Simulation summary

(010)-oriented β-Ga2O3 with a hydroxylated surface (terminal OH: 5.8 × 10¹⁴ cm⁻², bridging OH: 5.8 × 10¹⁴ cm⁻²), surface Ga atom (bonded to 4 O, and to 2 O of the adsorbate; 1.9 Å below the adsorbate-free surface's top heavy atom) beside the adsorbed product of the step OH* + HCOOH → O2CH* + H2O, areal coverage of 0.73 per square nanometer by r2SCAN ΔSCF on r2SCAN+rVV10 geometries (remark: its lab check passed, but had no case like this; the product may have lower forms) -> Ga 2p3/2 binding energy shift relative to the substrate peak 0.18 eV, initial-state contribution to the Ga 2p3/2 core-level shift relative to the substrate peak -0.04 eV, Ga 2p3/2 final-state shift vs. the substrate line 0.22 eV